Simulation summary

Calculations on Sc₂Rh₅CuB₂ (space group P4/mbm) with SCAN+rVV10 yield an electronic DOS in a window of about ±0.4 eV centered on the Fermi energy of 0.468 states/eV per atom.
With r²SCAN+D3(BJ)-ATM, we obtain for Ni3Ti-type ZrPt₃ an electronic DOS in a window of about ±0.4 eV centered on the Fermi energy of 0.188 states/eV per atom.
Calculations on Al₈C₃N₄ (space group R-3m) with DFT-HSE06 yield an electronic DOS in a window of about ±0.4 eV centered on the Fermi energy of 0.065 states/eV per atom.
Calculations on trimanganese carbide (Mn₃C) (space group Pnma) with DFT-PBEsol yield an electronic DOS in a window of about ±0.4 eV centered on the Fermi energy of 1.127 states/eV per atom.
Calculations on a neutral La-on-Cu antisite in LaFe4Cu3O12 (space group Im-3) (40-atom cell) with OFR2 yield an electronic DOS in a window of about ±0.4 eV centered on the Fermi energy of 0.511 states/eV per atom, a spin polarization around the Fermi energy of -36.73 %, a total spin moment m_s of the cell of 22.46 μ_B and a highest spin magnetic moment among all atomic sites of 2.702 μ_B.
Calculations on SrCdNi6O8 (space group Pm-3) with revTPSS yield an electronic DOS in a window of about ±0.4 eV centered on the Fermi energy of 0.392 states/eV per atom.
With GAM, we obtain for ordered GaAs₀.₃₇₅Sb₀.₆₂₅ (space group Pm) an electronic DOS in a window of about ±0.4 eV centered on the Fermi energy of 0.042 states/eV per atom.
With vdW-DF3-opt1, we obtain for the neutral oxygen interstitial in LaZnAl (space group Pnma) (24-atom cell) an electronic DOS in a window of about ±0.4 eV centered on the Fermi energy of 0.541 states/eV per atom.
With DFT-HSE06, we obtain for vanadium on the titanium site (site 2 of 2) in TiTaRu₂ (space group Cmmm) (1 in 6) an electronic DOS in a window of about ±0.4 eV centered on the Fermi energy of 0.627 states/eV per atom.
With DFT (LDA), we obtain for a neutral nickel vacancy in WPt₂Ni₂ (space group C2/m) (30-atom cell) an electronic DOS in a window of about ±0.4 eV centered on the Fermi energy of 0.852 states/eV per atom.
With MS-PBEl, we obtain for the neutral hydrogen interstitial in Ca₂AgIn₅ (space group I4/mmm) (32-atom cell) an electronic DOS in a window of about ±0.4 eV centered on the Fermi energy of 0.422 states/eV per atom.
Calculations on a neutral Nb-on-As antisite (site 6 of 6) in NbMo3As6 (space group Cm) (30-atom cell) with HISS yield an electronic DOS in a window of about ±0.4 eV centered on the Fermi energy of 0.330 states/eV per atom.
With DFT-r2SCAN, we obtain for Ca₃Zn₂Ga (space group P-3m1) an electronic DOS in a window of about ±0.4 eV centered on the Fermi energy of 0.534 states/eV per atom.
Calculations on neutral interstitial vanadium in Zr₃Ti₃V₄Si₆ (space group Amm2) (32-atom cell) with DFT-r2SCAN yield an electronic DOS in a window of about ±0.4 eV centered on the Fermi energy of 0.571 states/eV per atom.
Calculations on a neutral selenium vacancy (site 4 of 4) in Hf₂TaS₂Se₄ (space group P3m1) (36-atom cell) with mBEEF yield an electronic DOS in a window of about ±0.4 eV centered on the Fermi energy of 0.206 states/eV per atom.
Calculations on AuCu₂InS₄ (space group I-42m) with DFT-r2SCAN (remark: doubtful: the average over energy may be far from the value at the Fermi level itself, and can even change the other way) yield an electronic DOS in a window of about ±0.4 eV centered on the Fermi energy of 0.576 states/eV per atom.
With DFT-HSE06, we obtain for S substituting for As (site 1 of 2) in Ga3NPAs (space group Cm) (1 in 6) an electronic DOS in a window of about ±0.4 eV centered on the Fermi energy of 0.080 states/eV per atom.
With DFT-HSE06, we obtain for iron on the iridium site (site 1 of 3) in Ir₅Al (space group Cmmm) (1 in 30) an electronic DOS in a window of about ±0.4 eV centered on the Fermi energy of 0.607 states/eV per atom, a spin polarization around the Fermi energy of 2.35 %, a total spin moment m_s of the cell of 3.818 μ_B and a highest spin magnetic moment among all atomic sites of 3.595 μ_B.
Calculations on Zr5Si3 (space group P-31m) with DFT (LDA) yield an electronic DOS in a window of about ±0.4 eV centered on the Fermi energy of 0.534 states/eV per atom.
With HISS, we obtain for Fe₃PtPdNi₃ (space group P4mm) (remark: doubtful: the run may have ended in a false, metastable or unconverged electronic or spin state) an electronic DOS in a window of about ±0.4 eV centered on the Fermi energy of 0.244 states/eV per atom, a spin polarization around the Fermi energy of -39.30 % and a highest spin magnetic moment among all atomic sites of 3.437 μ_B.
Calculations on Ge substituting for Al in ScTiCu4GaAl (space group P4/mmm) (1 in 4) with DFT (LDA) yield an electronic DOS in a window of about ±0.4 eV centered on the Fermi energy of 0.323 states/eV per atom.
With r²SCAN+rVV10, we obtain for antimony on the arsenic site (site 1 of 2) in Hf₂As (space group P31m) (1 in 9) an electronic DOS in a window of about ±0.4 eV centered on the Fermi energy of 0.656 states/eV per atom.
With DFT-HSE06, we obtain for the neutral boron interstitial in Sr₃Ta₂O₇ (space group I4/mmm) (24-atom cell) an electronic DOS in a window of about ±0.4 eV centered on the Fermi energy of 0.053 states/eV per atom.
Calculations on Si substituting for Ti in delta′-Ti2N (space group I41/amd) (2.78% Si) with DFT (LDA) yield an electronic DOS in a window of about ±0.4 eV centered on the Fermi energy of 0.500 states/eV per atom.